| formula | symmetry | system | method | remark | result |
|---|---|---|---|---|---|
| wurtzite ZnO | P63mc | S atom occupying an O lattice site (SO) | r2SCAN | this charge state isn't settled | distance from the S atom to its nearest neighbour, O (charge +2) 1.75 Å; displacement of the S atom from the lattice site (charge +2) 0.49 Å |
| hydroxylated anatase TiO2 (001) facet with 4.7 singly coordinated OH groups per nm² | - | C atom (in C2H5S; bonded to 3 H and C) of the adsorbed product of the step OH* + EtSH → SEt* + H2O, at a coverage of 0.78/nm² | r2SCAN on r2SCAN+rVV10 geometries | the real surface's full reconstruction is left out; the product may have lower forms | Bader charge of C (ground state) 0.04 e; Bader charge of C (with the core hole, counting its charge) -1.08 e; adsorbate's gain of Bader electrons with the core hole (which overstates the charge transfer) 0.19 |
| α-quartz SiO2 | P3221 | F–As complex (F_i–As_Si), charge +1, spin 1/2, about C1 symmetry, nucleus: Si with 4 O at 1.60 to 1.65 Å, 2.57 Å from the atom with the most spin | r2SCAN on HSE06 geometries | the isotropic part lacks core polarization | isotropic ²⁹Si hyperfine coupling a 15.3 MHz; axial ²⁹Si hyperfine coupling b (A∥ = a + 2b) -0.74 MHz |
| AlN(0001), with NH2 on three in four of the top Al atoms and NH3 on the rest, carrying the product of N-H* + Mo(NtBu)2(NMe2)2 → N-Mo(NtBu)2(NMe2)* + HNMe2 | - | reaction Mo(NtBu)2(NMe2)* + H2 → MoH(NtBu)2* + HNMe2, 1.00 nm² cell, gas at 10 Pa | transition-state theory on rev-vdW-DF2//r2SCAN+rVV10 | not checked against measurements; the adsorbed and transition states count from slightly different forms of the surface; the polar slab has an unscreened field; the precursor's own reaction is doubtful; the reference surface relaxed to a lower form | Arrhenius activation energy of the reaction from the adsorbed state (250 °C) 1.70 eV; log10 of the rate constant of the reaction from the adsorbed state in s⁻¹ (250 °C) -7.0 |
| low-density non-crystalline InGaZnO4 (mass density 4.75 g/cm³) | - | O atom (bonded to 1 In and 2 Ga; 3.48 Å from the defect) at interstitial H (charge -1; as a hydroxyl; nearest metals Ga at 2.4 Å, In at 2.5 Å, In at 2.6 Å, In at 2.8 Å and Ga at 3.0 Å) | r2SCAN | not checked against measurements; a learned potential made the glass; it may ionize in a larger cell; metals trap two of the electrons, and in HSE06 such forms are almost never as stable as charge +1; without the cell's charged background, about 0.2 eV higher per unit of positive charge; with the core hole its sign may differ | initial-state O 1s binding-energy shift (relative to its element's mean in the defect-free film) -0.06 eV; initial-state O 1s binding-energy shift (relative to the same atom without the defect) -0.17 eV |
| gaseous SnH2(OMe2) | - | name: (dimethyl ether)dihydridotin | PBE0-D3(BJ)//ωB97X-D3(BJ) | not checked against measurements | vertical ionization energy 7.79 eV; adiabatic ionization energy 7.25 eV; adiabatic electron affinity (the anion is in loosely held pieces) 0.83 eV; anion vertical detachment energy (the anion is in loosely held pieces) 1.42 eV |
| wurtzite-structure GaN with 41.7% of its cation sites occupied by Sc | - | (0001) film, +3% biaxial strain, one Ga28Sc20N48 SQS, single-domain | LDA | not checked against measurements | elastic constant C11 261 GPa; elastic constant C12 139 GPa; elastic constant C13 125 GPa; elastic constant C33 134 GPa; elastic constant C44 93 GPa |
| OH- and H-passivated Si(100)-2×1 (one of each per dimer, OH lining one side of the row and H the other) | - | C atom (bonded to 3 H and Al; one of 2 alike) of intact adsorbed AlHMe2, at a coverage of 0.85/nm² | HSE06 ΔSCF on r2SCAN+rVV10 geometries | not checked against measurements | core-level C 1s binding-energy shift (relative to C bonded to 3 H and Al in gaseous AlHMe2) -2.33 eV |